[transition-state theory on optB88-vdW//r2SCAN+rVV10] methylated amorphous SiO2 (a model of SiOCH), with 2.8 Si-CH3 and 1.4 OH per nm², reaction Ru(tmm)(CO)3 → Ru(tmm)(CO)2* + CO (Ru(tmm)(CO)3 = tricarbonyl(trimethylenemethane)ruthenium) at a full inhibitor layer of methanesulfonic acid (bound by MeSO3H + OH* → CH3SO3* + H2O; 0.7 per nm²), 1.45 nm² cell, gas at 10 Pa (remark: not checked against measurements; one patch of a glass that a learned potential made; the slab may have a lower form; with estimated vibrations): activation energy of the reaction from the adsorbed state, from the local Arrhenius slope at 250 °C = 1.71 eV, log k (base 10, k in s⁻¹) for the surface reaction from the adsorbed state at 250 °C = -3.4, common logarithm of the rate coefficient for the reverse process (per second) at 250 °C = 10.6, kB T² d ln k_des/dT for the gaseous product at 250 °C = 0.28 eV, log10 of the first-order rate constant for desorption of the gaseous product in s⁻¹ at 250 °C = 11.3, lg of the reactive collision probability at the surface at 250 °C = -15.9
[DFT-PBEsol] wurtzite AlN with Ca on 16.7% of the cation sites and Zr on 16.7% of the cation sites, stress-free, one quasi-random Al32Ca8Zr8N48 cell, uniform polarization reversal through the layered hexagonal structure (remark: the same calculation in r2SCAN+rVV10 missed its lab check; real films switch at far lower fields): homogeneous-switching coercive field from the path's steepest slope, forward = 16.4 MV/cm, backward-switching intrinsic Ec, from the steepest gradient of the energy–polarization path = 15.6 MV/cm
[r2SCAN+rVV10 with HSE06 band edges + a hydrogenic model with r2SCAN's band mass] rhombohedral Sb₂Te₃, Znᵢ center (remark: an unsure finite-size correction; a lower state may be missing; spin-orbit coupling matters here, and is left out; this method missed its lab check): ε(2+/+) − Ev = 0.43 eV, Ec − ε(2+/+) = 0.00 eV, ε(+/0) − Ev = 0.43 eV, Ec − ε(+/0) = 0.00 eV
[DFT (r2SCAN)] Ge (Fd3̄m), lattice Ge atom given an initial recoil energy, primary knock-on atom with 4 bonds to Ge, given 20.6 eV of kinetic energy along [-1 0.19 0], 47° from head-on with a bonded neighbor, aimed 1.5 Å wide of the Ge atom 4.5 Å ahead, one 144-atom simulation at 0 K (remark: not checked against measurements): E_stored (relaxed defect configuration) = 6.12 eV
[ωB97X-D3(BJ)] gaseous F3NO⁻, doublet, anion of: trifluoramine oxide: Hirshfeld charge of the nitrogen atom = 0.16 e, Hirshfeld charge of the oxygen atom = -0.09 e, lowest net atomic charge on F from Hirshfeld population analysis = -0.36 e, Hirshfeld charge of the most positive fluorine atom = -0.35 e, Hirshfeld spin population on the N atom = 0.18, Hirshfeld spin population on the O atom = -0.15
[rev-vdW-DF2] decomposition Ni(CH₂CHCH₂)* → Ni(CH₂CCH₂)* + H* over Ni-terminated δ-Ni₂Si(100), indexed with b < a < c (remark: this method missed its lab check; the barrier may be too low, as DFT didn't follow the whole path): ETS − EIS, with the adsorbed reactant as initial state = 1.03 eV
[HISS] near-interface regular oxygen atom, a-Al₂O₃ on a-InGa₃Zn₂O₈, 3.9 Å into the amorphous InGa3Zn2O8 from interface 2, total charge +1, reaction: O-H → H on another O, sought towards the channel's middle (remark: one path at one site in one model; not checked against measurements): activation energy of the forward reaction = 0.18 eV, reverse energy barrier = 1.03 eV, reaction energy = -0.85 eV
[r2SCAN+rVV10] adsorbate-free InN(101̄0), reaction Si (adatom) + In (top layer) → Si (top layer) + In (adatom) (incorporation of an adatom), 1.61 nm² surface cell (remark: not checked against measurements): incorporation energy (negative if favorable) = -2.87 eV
[hybrid DFT (HSE06)] GaN, Feᵢ center, charge +2, spin 2, about Cs symmetry, nucleus: N with 4 Ga at 1.97 to 2.00 Å, 2.45 Å from the atom with the most spin, mean of 2 alike: ¹⁴N A-tensor eigenvalue of smallest magnitude = 3.23 MHz, nitrogen-14 hyperfine interaction tensor eigenvalue with the middle absolute value = 3.48 MHz, A(¹⁴N) principal value (largest in magnitude) = 5.83 MHz, core contribution to A_iso(¹⁴N) = -0.56 MHz
[r2SCAN+rVV10] single Ti adatom on a free-standing pristine 1T-ZrS₂ monolayer (remark: this method missed its lab check; may not be converged): binding energy at the global-minimum site with respect to the free atom, positive if bound = 4.59 eV, transition-state energy relative to the isolated atom, for passage through the sheet = -1.70 eV, E_f at the lowest-energy site (μ_Ti = bulk Ti) = 0.28 eV, ΔETS for passing through the sheet (ref. bulk Ti) = 3.17 eV
[optB88-vdW//rev-vdW-DF2] NbI* + H* → Nb* + HI* on NbSi₂ (101̄2), Si-terminated surface (remark: the same calculation in rev-vdW-DF2 missed its lab check): activation energy relative to the separately adsorbed reactants = 2.51 eV
[r2SCAN-D4//ωB97X-D3(BJ)] OH⁻ formation from GaF(OH)₂ by gas-phase DEA with loss of neutral GaF(OH) (remark: not checked against measurements): 0 K thermochemical threshold energy = 2.49 eV
[HSE06 on r2SCAN geometries] reduced-density amorphous InGaZnO₄ (ρ = 4.75 g cm⁻³), O atom (bonded to 2 In, 1 Ga and 1 Zn; 2.84 Å from the defect) at an O vacancy holding one H (charge +1; as H on metal; the missing O was bonded to 2 In, 1 Ga and 1 Zn; nearest metals Zn at 2.1 Å, Ga at 2.2 Å, In at 2.6 Å, In at 2.7 Å and Ga at 3.3 Å) (remark: such values missed their lab check; a learned potential made the glass): ¹⁷O quadrupole coupling constant (C_Q) = 3.24 MHz
[RPBE//rev-vdW-DF2] decomposition of surface-bound CH₃C(O)CC(CH₃)O to surface-bound CH₃CCC(CH₃)O and oxygen adatom on Mo(110): ETS − EIS, with the adsorbed reactant as initial state = 0.47 eV
[r2SCAN + Boltzmann transport with a constant mean free path] PtNbGe (Pnma), r2SCAN-relaxed structure, b < a < c (remark: this method missed its lab check): normal Hall coefficient at 295 K (low field along a, negative for n-type conduction) = -1.69 ×10⁻¹⁰ m³/C, ordinary Hall effect (OHE) coefficient in a weak b-axis magnetic field at 295 K (negative for electrons) = -7.26 ×10⁻¹⁰ m³/C, initial slope dρ_H/dB of the ordinary Hall resistivity at 295 K for B ∥ c (negative if electron-like) = -2.87 ×10⁻¹⁰ m³/C, ordinary Hall coefficient R0 in the weak-field limit at 295 K, averaged over directions (negative for electron-like carriers) = -3.94 ×10⁻¹⁰ m³/C
[rev-vdW-DF2] H atom transfer from adsorbed N(CH₃)₃ to the Al-terminated Al₃Ta(110) surface, leaving CH₃N(CH₂)CH₃* (remark: not checked against measurements): reaction energy relative to isolated adsorbed species, without coadsorbate interactions = 0.32 eV